{"compound": "alpha-GaN", "system": "Mn-on-Ga substitution complexed with a Sc-on-Ga substitution, charge +2, spin 1, about Cs symmetry, nucleus: Ga with 4 N at 1.92 to 2.08 Å, 3.19 Å from the atom with the most spin", "method": "DD-PBE0 on HSE06 geometries", "⁶⁹Ga quadrupolar coupling constant C_Q [MHz]": 35.6, "Voronoi spin population of the atom [electrons]": 0.008}
{"compound": "scission of surface-bound Hf(NH₂)F into surface-bound HfF and NH₂ on the Hf/N termination of HfN(100)", "method": "harmonic transition-state theory on rev-vdW-DF2", "remark": "this method missed its lab check on barriers", "log10 of the rate constant of the forward reaction in s⁻¹ at 200 °C": -3.5, "log10 of the rate constant of the forward reaction in s⁻¹ at 300 °C": -0.7, "log10 of the rate constant of the forward reaction in s⁻¹ at 400 °C": 1.3, "log10 of the reverse reaction rate per site in s⁻¹ at unit coverages and 300 °C": 11.6}
{"compound": "single Pd atom adsorbed at the B step edge (triangular microfacet) of Ru(0001)", "method": "transition-state theory on PBEsol", "remark": "the same calculation in r2SCAN+rVV10 missed its lab check on barriers", "ledge-diffusion hop rate per path along the step bottom at 25 °C [s⁻¹]": 1300, "ledge-diffusion hop rate per path along the step bottom at 100 °C [s⁻¹]": 86000, "ledge-diffusion hop rate per path along the step bottom at 250 °C [s⁻¹]": 1e+07, "ledge-diffusion hop rate per path along the step bottom at 400 °C [s⁻¹]": 1.4e+08}
{"compound": "phosphorus at the Σ5 (210)[001] symmetric tilt grain boundary in bcc tungsten", "system": "1 solute atom per 0.90 nm²", "method": "DFT-r2SCAN", "remark": "not checked against measurements; may depend strongly on the coverage", "E(solute at its most stable site on either fracture surface) − E(solute on a substitutional site in bulk W) [eV]": -5.17}